At the the study of a defect in HSE06 (with r²SCAN's lattice and size correction) level, the Sb_Sn defect in Ge₄O₉Sn (space group C2) shows a donor ionisation energy EC − ED calculated with HSE06 of 1.70 eV, a defect acceptor ionization energy EA − EV calculated with HSE06 of 3.05 eV and an ionisation energy of the defect's deepest level with respect to the nearer band edge (HSE06) of 1.70 eV.
At the the study of a defect in DD-RSH-CAM (in r²SCAN's lattice) level, Ti on Hf's site in HfZrO4 (space group P21/c) shows a donor ionisation energy EC − ED calculated with DD-RSH-CAM of 5.02 eV.
At the r²SCAN+rVV10 level, As₄Sc₅Se (space group Immm) shows a density of 4.94 g/cm³, an energy relative to competing phases of 3 meV atom⁻¹, a cohesive energy Ec of 5.30 eV atom⁻¹ and an electronic density of states at the Fermi level N(EF) of 0.20 per eV per atom.
According to r2SCAN, CoIn₂ (space group Fddd) (remark: the magnetic order is undecided) has a net magnetization of 0.00 Bohr magnetons per atom.
According to r2SCAN, MnCoGa (space group P3m1) has a density of 8.24 g/cm³, an energy relative to competing phases of 67 meV atom⁻¹, a cohesive energy Ec of 3.79 eV atom⁻¹ and an electronic density of states at the Fermi level N(EF) of 0.48 per eV per atom.
At the r2SCAN level, Al₂Ir₃Ti₃ (space group P4/mmm) shows a modulus of rigidity (G) of 104 GPa and an E-modulus of 263 GPa.
At the r2SCAN level, AlHf₃ (space group Cmcm) shows a bulk elastic modulus of 116 GPa.
According to r2SCAN, MoNbO₄ (space group Cmmm) has a modulus of rigidity (G) of 78 GPa and an E-modulus of 209 GPa.
According to r2SCAN, the (110) surface of Ru2VIn (space group Fm-3m) has an E_vac − EF of 4.52 eV.
According to r2SCAN, the (010) facet of CoFe₅ (space group Cmmm) has a surface energy σ of 2.60 J/m².
At the r²SCAN+rVV10 level, Cs2MnS2 (space group Ibam) shows a density of 4.01 g/cm³, an energy relative to competing phases of -37 meV atom⁻¹ and a cohesive energy Ec of 3.60 eV atom⁻¹.
According to r2SCAN, BaCu₉Ga₄ (space group I4/mcm) has a V/N of 14.8 Å3/atom.
According to r2SCAN, Al₂CdSe₄ (space group Fd-3m) has a modulus of rigidity (G) of 29 GPa and an E-modulus of 76 GPa.
At the PBEsol level, HfZr3N4 (space group R-3m) shows a density of 9.02 g/cm³, an energy relative to competing phases of 15 meV atom⁻¹ and an electronic density of states at the Fermi level N(EF) of 0.31 per eV per atom.
According to r2SCAN, the Clᵢ defect in Al₂CTa₃ (space group P4₁32) has a binding energy of a single interstitial Cl atom of -5.31 eV, a volume change on inserting one Cl atom of 19.5 Å³ and a change in total cell magnetisation on addition of one chlorine atom of 0.00 μ_B.
At the r2SCAN level, ordered Hf₀.₅Zr₂.₅Si₂ (space group P4/m) shows a F adsorption energy (r2SCAN) of -2.906 eV.